Au3TaS4 (P-43m) | PET-OMat-S (machine-learned potential) | compression modulus: 36 GPa
Cd2HgSeTe2 (P3m1, No. 156) | PET-OMat-S (machine-learned potential) | compression modulus: 36 GPa
Ca5Ga (P4/mmm) | DFT (PBEsol) | compression modulus: 23 GPa
Ba3Ca3AsP5 (R3, No. 146) | MACE-MPA-0 (machine-learned potential) | compression modulus: 45 GPa
Ta2WMn (Pmma, No. 51) | DFT (r2SCAN) | compression modulus: 252 GPa
RbCrSe2 (R3m) | DFT (r2SCAN) | compression modulus: 48 GPa
Zr5Ti3N8 (P4/mmm, No. 123) | DFT (PBEsol) | compression modulus: 272 GPa
Cr3W3Os2S8 (P1) | DFT (PBEsol) | compression modulus: 182 GPa